Calculated properties

DFT-PBEsol gives rock-salt MgO with 2 B for Mg and 2 N for O in 16 formula units (lowest arrangement found, stress-free, space group Cc, pseudocubic axes a ≤ b ≤ c) (remark: not checked against measurements; the rock-salt cell is probably only metastable; includes local shifts around the defects) a mean polar displacement Δ_Mg along a of 0.061 Å, a mean Mg polar displacement ⟨ub⟩ of 0.000 Å, a site-averaged Mg polar displacement δc of 0.070 Å and a point-charge polarization with formal ionic charges of 37.0 μC/cm².